First-principles data

formula; space group; system; method; surface energy γ [J/m²]; measured
In; No. 139; (100) slab, 7.7 Å thick film; DFT-PBEsol; 0.50; In (I4/mmm): mean surface energy 0.674 J/m² (high temperature, near melting point)